Simulation summary

Within r²SCAN, Ag<sub>7</sub>Cd [Fmmm, #69] is found to have a B<sub>0</sub> of 100 GPa.

RuCo<sub>2</sub>NiSi<sub>2</sub> [P3m1, #156] was studied in LDA, where its B<sub>0</sub> equals 266 GPa.

Cu<sub>2</sub>Ag<sub>6</sub>In [Immm, #71] was studied in GGA-PBEsol, where its B<sub>0</sub> equals 119 GPa.

Ta<sub>4</sub>TiV<sub>3</sub>Fe<sub>4</sub> [P2/m, #10] was studied in PET-OMat-S (machine-learned potential), where its B<sub>0</sub> equals 191 GPa.

Within SevenNet-l3i5 (machine-learned potential), Be<sub>2</sub>HgSSe<sub>2</sub> [Cmc2<sub>1</sub>, #36] is found to have a B<sub>0</sub> of 67 GPa.

Within PET-MAD-S 1.6 (machine-learned potential), In<sub>6</sub>P<sub>4</sub>AsSb [P3m1, #156] is found to have a B<sub>0</sub> of 59 GPa.

Within MACE-MPA-0 (machine-learned potential), Pd<sub>3</sub>Au<sub>3</sub>In<sub>2</sub> [Pmmm, #47] is found to have a B<sub>0</sub> of 126 GPa.

BaSnCl<sub>4</sub> [P4/mmm, #123] was studied in LDA, where its B<sub>0</sub> equals 50 GPa.